Calculated properties

- rhombohedral Bi2Se3 in R-3m, Ge on Bi's site: HSE minimum Ge–Se interatomic distance in charge state +1 2.39 Å, off-center distance of the Ge dopant, charge state +1 0.70 Å, minimum Ge–Se interatomic distance in charge state -1 2.67 Å, off-center distance of the Ge dopant, charge state -1 0.01 Å
- ordered Mg<sub>0.25</sub>Zn<sub>0.75</sub>Se in P-43m, Ge incorporated on the Se sublattice, chemically ordered alloy: r²SCAN (remark: this charge state isn't settled) minimum Ge–Se interatomic distance in charge state +4 2.54 Å, off-center distance of the Ge dopant, charge state +4 2.53 Å, minimum Ge–Zn interatomic distance in charge state -2 2.32 Å, off-center distance of the Ge dopant, charge state -2 0.10 Å